compound  space group  case  method  remark  result
freestanding HfO2 membrane with (101) faces and 6 cation layers, derived from the tetragonal P42/nmc polymorph  -  indexed on a 3.6 × 3.6 × 5.2 Å cell, with 2 H2O taken up on each face, doped with 1 Si for Hf per 45 Å² cell, dopants in the middle layers  r²SCAN+rVV10  not checked against measurements; sensitive to the arrangement of H; the k-mesh can miss a band edge  ionisation energy at the face with the higher vacuum level before doping 6.85 eV; vacuum level minus VBM at the face whose vacuum level was lower before doping 6.93 eV; χ at the face whose vacuum level was higher before doping 2.22 eV; χ, face with the lower vacuum level pre-doping 2.30 eV; calculated Eg (counting any surface states) 4.63 eV
HZO  #7  complex of a substitutional La impurity at the Hf site and an O monovacancy, polar orthorhombic phase, Hf and Zr in alternate (001) planes, charge +2, spin 1/2, on the O site with 2 Hf and 1 Zr at a mean 2.11 Å, about C1 symmetry, nucleus: Zr with 7 O at 2.05 to 2.23 Å, 3.16 Å from the atom with the most spin  DD-PBE0 on HSE06 geometries  the defect's images may have set the spin's place; the isotropic part lacks core polarization  axial hyperfine parameter b of ⁹¹Zr (defined by A∥ = a + 2b) -0.33 MHz